Calculated properties

Calculations on an added F atom (bonded to 2 Al at 1.78 to 2.00 Å with an angle of 110°; 1.4 Å into the amorphous Al2O3 from the interface) at a regular As-As bond with added F (charge -1; 0.2 Å into the In0.5Ga0.5As from the interface) in a stack of Al2O3 on As-terminated In0.5Ga0.5As(001) with PBEsol ΔSCF on HSE06 geometries (remark: atoms' shifts narrowly missed their lab check; one small model of the interface; the alloy is an ordered stand-in; the passivant doesn't stay bonded at the defect) yield a F 1s line position on the binding-energy scale (In0.5Ga0.5As VBM at zero, calibrated to one measured line) of 685.83 eV. With PBEsol ΔSCF on r2SCAN+rVV10 geometries, we obtain for a surface F atom (bonded to Al; 0.1 Å below the adsorbate-free surface's top heavy atom; F-Al 1.68 Å) beside intact adsorbed SiH4 on AlN(0001), with three F for every four top Al atoms (coverage 1.00 per nm²) (remark: its lab check passed, but had no case like this; the slab has an unscreened polarization field; the slab's own field lowers the top's lines by roughly 0.55 eV against the substrate's; a bond of the surface opens) a binding energy Eb of the fluorine 1s level with respect to the vacuum level of the surface without adsorbates (calibrated to one measured line) of 690.69 eV. Calculations on a surface F atom (bonded to Si, and to Zr of the adsorbate; level with the adsorbate-free surface's top heavy atom) beside reacted ZrCp(NMe2)3 (split into C9H17FN2Zr (with F from the slab, on F) and C2H6N (on Si)) on Si(100)-(2×1), with one F on each dimer atom (coverage 0.85 per nm²) with PBEsol ΔSCF on r2SCAN+rVV10 geometries (remark: its lab check passed, but had no case like this; other products may be lower) yield a binding energy Eb of the fluorine 1s level with respect to the vacuum level of the surface without adsorbates (calibrated to one measured line) of 691.84 eV. Calculations on an F atom (bonded to C; one of 4 alike) of intact adsorbed hexafluorobutadiene on bare anatase TiO2(101) (coverage 0.86 per nm²) with HSE06 ΔSCF on r2SCAN+rVV10 geometries (remark: its lab check passed, but had no case like this; at best metastable, as a reacted form is lower) yield a binding energy Eb of the fluorine 1s level with respect to the vacuum level of the surface without adsorbates (calibrated to one measured line) of 694.53 eV. Calculations on an F atom (bonded to Si of the surface) of reacted HF (split into F (on Si) and H (on C)) on clean 4H-SiC (11-20) (θ = 0.93 nm⁻²) with PBEsol ΔSCF on r2SCAN+rVV10 geometries (remark: other products may be lower) yield a binding energy Eb of the fluorine 1s level with respect to the vacuum level of the surface without adsorbates (calibrated to one measured line) of 690.61 eV. Calculations on an F atom (in F5W; bonded to W, and to Al of the surface; one of 3 alike) of the adsorbed product of the step WF6 → WF5* + F* on bare Al(111) (coverage 0.91 per nm²) with RPBE ΔSCF on r2SCAN+rVV10 geometries (remark: its lab check passed, but had no case like this; the product may have lower forms) yield a F 1s core-level binding energy (CLBE, Fermi-level reference, aligned to one measured peak) of 685.35 eV. Calculations on an F atom (bonded to Si, and to Ga of the surface; F-Si 1.76 Å, F-surface Ga 2.04 Å) of intact adsorbed SiF4 on bare GaN(10-10) (coverage 1.01 per nm²) with HSE06 ΔSCF on r2SCAN+rVV10 geometries (remark: its lab check passed, but had no case like this; partly dissociated, with a bond stretched by over 18%) yield a binding energy Eb of the fluorine 1s level with respect to the vacuum level of the surface without adsorbates (calibrated to one measured line) of 691.09 eV. Calculations on an added F atom (bonded to 1 Zr at 2.15 Å and 1 Hf at 2.16 Å with an angle of 108°; 0.8 Å into the orthorhombic Hf0.5Zr0.5O2 from the interface) at an O vacancy with added 2 F (charge 0; 0.7 Å into the orthorhombic Hf0.5Zr0.5O2 from the interface) in a stack of orthorhombic Hf0.5Zr0.5O2(100) on amorphous SiO2 with r2SCAN ΔSCF on HSE06 geometries (remark: atoms' shifts narrowly missed their lab check; one small model of the interface; the alloy is an ordered stand-in) yield a core-level F 1s binding energy (from the valence band maximum of orthorhombic Hf0.5Zr0.5O2, calibrated to one measured line) of 683.30 eV. With HSE06 ΔSCF on r2SCAN+rVV10 geometries, we obtain for an F atom (in F5W; bonded to W, and to Hf of the surface) of reacted WF6 (split into F5H2NW (with NH2 from the slab, on Hf and O) and F (on Hf)) on amine-functionalized monoclinic HfO2(001) bearing 3.8 bridging NH2 and 3.8 bridging OH groups per square nanometer (θ = 0.95 nm⁻²) (remark: its lab check passed, but had no case like this; the surface is metastable, as it has a lower form; other products may be lower) a binding energy Eb of the fluorine 1s level with respect to the vacuum level of the surface without adsorbates (calibrated to one measured line) of 689.26 eV. With r2SCAN ΔSCF on r2SCAN+rVV10 geometries, we obtain for an F atom (in F5W; bonded to W; F-W 1.89 Å; one of 4 alike) of the adsorbed product of the step WF6 → WF5* + F* on clean (110)-oriented GaAs surface (θ = 0.74 nm⁻²) (remark: its lab check passed, but had no case like this; the product may have lower forms; less sure, as electrons probably drifted into a level that the hole pulls down) a binding energy Eb of the fluorine 1s level with respect to the vacuum level of the surface without adsorbates (calibrated to one measured line) of 690.15 eV. With PBEsol ΔSCF on r2SCAN+rVV10 geometries, we obtain for an F atom (bonded to B, and to W of the surface; one of 3 alike) of intact adsorbed BF3 on bare W(110) (coverage 0.88 per nm²) (remark: its lab check passed, but had no case like this) a F 1s core-level binding energy (CLBE, Fermi-level reference, aligned to one measured peak) of 686.12 eV. With PBEsol ΔSCF on r2SCAN+rVV10 geometries, we obtain for an F atom (in F5W; bonded to W; accepting 2 H bonds from O; one of 5 alike) of reacted WF6 (split into F5OW (with O from the slab, with no bond to the surface) and F (on Mg)) on hydroxylated (111)-oriented MgO slab with 13.1 bridged OH groups per nm² (θ = 1.09 nm⁻²) (remark: its lab check passed, but had no case like this; other products may be lower) a binding energy Eb of the fluorine 1s level with respect to the vacuum level of the surface without adsorbates (calibrated to one measured line) of 687.97 eV. Calculations on an F atom (bonded to 3 Pd of the surface; one of 2 alike) of reacted XeF2 (split into Xe (on Pd) and 2 × F (on Pd)) on clean (111) surface of palladium (θ = 0.95 nm⁻²) with PBEsol ΔSCF on r2SCAN+rVV10 geometries (remark: its lab check passed, but had no case like this; other products may be lower) yield a F 1s core-level binding energy (CLBE, Fermi-level reference, aligned to one measured peak) of 682.17 eV. With r2SCAN ΔSCF on r2SCAN+rVV10 geometries, we obtain for an F atom (in F4W; bonded to W, and to Al of the surface; one of 2 alike) of the adsorbed product of the step WF5* → WF4* + F* (earlier: WF6 dissociates at its bond to F) on clean α-Al2O3(0001) (θ = 0.73 nm⁻²) (remark: its lab check passed, but had no case like this; the product may have lower forms) a binding energy Eb of the fluorine 1s level with respect to the vacuum level of the surface without adsorbates (calibrated to one measured line) of 691.75 eV. With r2SCAN ΔSCF on r2SCAN+rVV10 geometries, we obtain for an F atom (in CHF; bonded to C) of reacted CHF3 (split into CHF (on N) and 2 × F (on Si)) on bare β-Si3N4(0001) (coverage 0.67 per nm²) (remark: its lab check passed, but had no case like this; the surface is metastable, as it has a lower form; other products may be lower; less sure, as electrons probably drifted into a level that the hole pulls down) a binding energy Eb of the fluorine 1s level with respect to the vacuum level of the surface without adsorbates (calibrated to one measured line) of 693.84 eV. Calculations on an added F atom (bonded to 1 Si at 1.63 Å and 1 Hf at 2.34 Å with an angle of 124°; 0.1 Å into the amorphous HfO2 from the interface) at an O vacancy with added 2 F (charge 0; 0.5 Å into the amorphous HfO2 from the interface) in a stack of amorphous SiO2 with an amorphous HfO2 overlayer with HSE06 ΔSCF (remark: atoms' shifts narrowly missed their lab check; one small model of the interface; includes a wider rearrangement of the stack) yield a F 1s core level to amorphous HfO2 VBM energy separation (calibrated to one measured peak) of 684.88 eV. Calculations on an F atom (bonded to C, and to Ru of the surface) of intact adsorbed CF2 on Ru(0001), with a quarter layer of O in hcp hollows (2×2) (coverage 0.99 per nm²) with RPBE ΔSCF on r2SCAN+rVV10 geometries (remark: its lab check passed, but had no case like this; at best metastable, as a reacted form is lower) yield a F 1s core-level binding energy (CLBE, Fermi-level reference, aligned to one measured peak) of 685.39 eV. With PBEsol ΔSCF on r2SCAN+rVV10 geometries, we obtain for an F atom (bonded to Hf; one of 4 alike) of intact adsorbed HfF4 on amorphous SiO2 with 4.1 F per nm² (coverage 0.69 per nm²) (remark: its lab check passed, but had no case like this; one small patch, and a learned potential made the glass; the surface is metastable, as it has a lower form) a binding energy Eb of the fluorine 1s level with respect to the vacuum level of the surface without adsorbates (calibrated to one measured line) of 690.91 eV. Calculations on an F atom (bonded to Ti of the surface) of reacted CF2 (split into CF (on Si and Ti) and F (on Ti)) on clean C54 TiSi2(001) surface (θ = 0.64 nm⁻²) with PBEsol ΔSCF on r2SCAN+rVV10 geometries (remark: its lab check passed, but had no case like this; the thin slab distorts; the surface is metastable, as it has a lower form; other products may be lower) yield a F 1s core-level binding energy (CLBE, Fermi-level reference, aligned to one measured peak) of 683.83 eV. With LAK ΔSCF on r2SCAN geometries, we obtain for an added F atom (bonded to 1 Al at 1.81 Å and 1 W at 2.06 Å with an angle of 126°; 1.8 Å into the amorphous Al2O3 from the electrode's outer plane) at F on O's site (1.8 Å into the amorphous Al2O3 from the electrode's outer plane) in a stack of W(110)/a-Al2O3/W(110) (+6.2 O/nm²) (remark: atoms' shifts narrowly missed their lab check; one small model of the interface; the stack has a lower, rebuilt form; includes a wider rearrangement of the stack; atoms move off their sites; the oxide's binding energies are probably too high) a F 1s core-electron binding energy (CEBE) from the Fermi level, with one-line calibration to experiment of 685.68 eV. With HSE06 ΔSCF on r2SCAN+rVV10 geometries, we obtain for an F atom (bonded to W, and to Ge of the surface) of intact adsorbed WF6 on bare Ge(100), with buckled dimers (p(2×2)) (coverage 0.78 per nm²) (remark: its lab check passed, but had no case like this; partly dissociated, with a bond stretched by over 18%) a binding energy Eb of the fluorine 1s level with respect to the vacuum level of the surface without adsorbates (calibrated to one measured line) of 689.32 eV. Calculations on an F atom (bonded to 2 Zn of the surface) of reacted NF3 (split into NO (with O from the slab, on O) and 3 × F (on Zn)) on hydroxylated (0001) slab of wurtzite ZnO (bridging OH: 5.6 nm⁻²) (θ = 0.92 nm⁻²) with r2SCAN ΔSCF on r2SCAN+rVV10 geometries (remark: its lab check passed, but had no case like this; the slab has an unscreened polarization field; the slab's own field lowers the top's lines by roughly 0.2 eV against the substrate's; other products may be lower) yield a binding energy Eb of the fluorine 1s level with respect to the vacuum level of the surface without adsorbates (calibrated to one measured line) of 686.62 eV. With PBEsol ΔSCF on r2SCAN+rVV10 geometries, we obtain for an F atom (bonded to Hf; one of 2 alike) of intact adsorbed HfF4 on NH2-, OH- and NH-terminated amorphous Si2N2O (1.7, 3.4 and 3.4 per nm², respectively) (θ = 0.85 nm⁻²) (remark: its lab check passed, but had no case like this; one small patch, and a learned potential made the glass; the surface is metastable, as it has a lower form) a binding energy Eb of the fluorine 1s level with respect to the vacuum level of the surface without adsorbates (calibrated to one measured line) of 689.50 eV. With PBEsol ΔSCF on r2SCAN+rVV10 geometries, we obtain for an F atom (bonded to 2 Cu of the surface) of adsorbed atomic F on clean (100) surface of copper (θ = 0.99 nm⁻²) (remark: its lab check passed, but had no case like this) a F 1s core-level binding energy (CLBE, Fermi-level reference, aligned to one measured peak) of 682.89 eV.